Simulation summary

r2SCAN run on InGaZnO4 in a low-density amorphous state at 5.53 g/cm³, O atom (bonded to 1 In and 3 Zn; 3.38 Å from the defect) at an O vacancy holding one H (charge +1; as H on metal; the missing O was bonded to 2 In and 1 Zn; nearest metals In at 2.1 Å, In at 2.1 Å, Zn at 2.7 Å, Zn at 3.6 Å and Zn at 3.6 Å) (remark: not checked against measurements; a learned potential made the glass; without the cell's charged background, about 0.2 eV higher per unit of positive charge; with the core hole its sign may differ) finished: initial-state O 1s binding-energy shift (relative to its element's mean in the defect-free film) = 0.37 eV, initial-state O 1s binding-energy shift (relative to the same atom without the defect) = 0.25 eV